{"compound": "InGaTe2H2", "space_group": "Pmm2", "method": "DFT (PBE)", "remark": "doubtful: it includes the strain energy of another functional's geometry", "ΔE_f [eV per atom]": 0.18}